Simulation summary

NbWGe$_4$ (space group P4/mmm)
functional: MACE-MPA-0 (machine-learned potential)
wavenumber of the lowest-lying optical phonon at the Brillouin zone centre (negative if imaginary): 100.5 cm⁻¹